Simulation summary

Within r²SCAN ΔSCF on r²SCAN+rVV10 geometries, an N atom (in C4H13N2Si; bonded to 2 C and Si; one of 2 alike) of reacted SiH(NMe2)3 (split into C4H13N2Si (on O) and C2H6N (on Si)) on amorphous SiO₂ after drying, with 1.4 free OH/nm² and exposed, strained Si centers (coverage 0.69 per nm²) (remark: not checked against measurements; one small patch, and a learned potential made the glass; the surface is metastable, as it has a lower form; other products may be lower) is found to have an EB(N 1s) − EB(N 1s, N bonded to 2 C and Si in gas-phase SiH(NMe2)3) of 0.41 eV, an initial-state shift ΔE_init(N 1s) relative to N bonded to 2 C and Si in a free SiH(NMe2)3 molecule of 0.98 eV and a final-state (screening) part of the N 1s shift (relative to N bonded to 2 C and Si in gaseous SiH(NMe2)3) of -0.57 eV.